Compound & Space group & Case & Functional & E_form [eV/atom] & experiment \\
\hline
BiCl8Pa & Pnma & - & rev-vdW-DF2 & -1.6 & - \\
Ga2O5Ru & R-3m & - & r2SCAN & -1.5 & - \\
Ge3MgMn4 & P4mm & - & r2SCAN & -0.2 & - \\
MnVO2 & R-3m & - & r2SCAN & -2.1 & - \\
GaN4PrZn3 & P2_1/m & non-spin-polarized & r2SCAN & -0.4 & - \\
Bi3InZn3 & P-1 & - & r2SCAN+rVV10 & 0.0 & - \\
Mn4WN5 & I-4 & - & r2SCAN & -0.6 & - \\
IrOsTa & Cmmm & - & r2SCAN & -0.5 & - \\
MnO (manganous oxide) & R-3m & - & r2SCAN+U & -1.9 & MnO (Fm-3m): formation enthalpy = -384.9 kJ/mol, or -1.9948 eV/atom (298 K, nonstoichiometric compound) \\
CoB & I41/amd & - & r2SCAN & -0.3 & - \\
CaSiO2 & P21 & - & r2SCAN & -2.8 & - \\
Zr5Os3C & P4/mmm & - & r2SCAN & -0.6 & - \\
Co3Si5 & P-4n2 & - & r2SCAN & -0.1 & - \\
B2GaSc2 & P4/mbm & - & r2SCAN & -0.6 & - \\
NaFeAs (sodium iron arsenide) & P4/nmm & - & r2SCAN & -0.4 & - \\
Ag4As3Zr & Pm & - & r2SCAN+rVV10 & -0.3 & - \\